| crystal | symmetry | case | method | remark | computed maximum gap around the Fermi energy [eV] | computed energy gap between occupied and unoccupied states [eV] | experimental value |
|---|---|---|---|---|---|---|---|
| CSi | P3m1, trigonal | substitutional chlorine impurity at the carbon site (site 2 of 5), sublattice concentration 1/20 | DFT-HSE06 | doubtful: the cell, or its vacuum, may be too small for this result | 1.791 | 0.000 | undoped CSi (4H, P63mc): band gap 3.23 eV (approximate) |
| SSe2TeW2 | P3m1, trigonal | substitutional bromine impurity at the selenium site (site 2 of 2), sublattice concentration 1/8 | DFT (LDA) | - | 0.244 | 0.000 | - |